Formula; Case; Theory; Remark; Result
adsorbed MoF₅ on the Si-terminated tetragonal-phase MoSi₂(112) slab with a preadsorbed CH₃ coverage of 6.5 nm⁻²; 1.24 nm² cell; rev-vdW-DF2; "the surface itself rearranges; the layer rearranges into a higher form than its reference, and a lower one may exist; the layer has a lower arrangement that the search missed; may include a further rebuilding of the surface"; "nearest-neighbour distance from adsorbate Mo to surface Mo 2.77 angstrom; minimum bond length from adsorbed-species molybdenum to surface silicon 2.89 angstrom; minimum bond length from adsorbed-species fluorine to surface silicon 1.77 angstrom; longest Mo-F bond length in the adsorbate 2.26 angstrom"
adsorbed Mo(CH₂CHCH₂)₃(CH₂CHCH) on Mo(110) with preadsorbed O at 9.1 atoms/nm²; 1.75 nm² cell; rev-vdW-DF2; -; "nearest-neighbour distance from adsorbate Mo to surface Mo 2.59 angstrom; minimum bond length from adsorbed-species carbon to surface molybdenum 2.20 angstrom; longest Mo-C bond length in the adsorbate 2.57 angstrom; max. C-C bond length (adsorbate) 1.49 angstrom; Mo-H bond length of the adsorbed species 2.03 angstrom"